A Ga atom (bonded to 4 O; 2.60 Å from the defect) at interstitial H (charge -1; as a hydroxyl; nearest metals In at 2.6 Å, Ga at 2.6 Å, Ga at 3.1 Å, In at 3.3 Å and Ga at 3.4 Å) in amorphous InGaZnO4 of low density (5.53 g/cm³) was studied in DFT-r2SCAN (remark: not checked against measurements; a learned potential made the glass; metals trap two of the electrons, and in HSE06 such forms are almost never as stable as charge +1; without the cell's charged background, about 0.2 eV higher per unit of positive charge; with the core hole its sign may differ), where its Ga 1s binding energy shift in the initial-state approximation, relative to the Ga mean in the pristine film equals 0.68 eV and its Ga 1s binding energy shift in the initial-state approximation, relative to the same atom without the defect equals 0.23 eV.
Cu on Hf's site in monoclinic HfO2 (P21/c) (net spin 1 μB at charge -2 and 0 μB at charge -3) was studied in DFT-r2SCAN (remark: the host also self-traps holes; such barriers missed their lab check, and real ones can be far lower), where its ΔE_b for h⁺ capture (Marcus), initial charge state -3 equals 1.58 eV.
the gas-phase dissociation SiHMe2Cl⁻ → SiHMeCl⁻ + CH3 was studied in ωB97M-V//ωB97X-D3(BJ) (remark: not checked against measurements; the ion is at best metastable), where its reaction energy for dissociation at 0 K equals 1.50 eV.
Within DFT (LDA), layered hexagonal GaN with buckling suppressed by constraint (wz (0001) in-plane lattice, ε_∥ = +2%) (remark: the same calculation in HSE06 missed its lab check) is found to have a calculated VBM–CBM gap of 1.89 eV.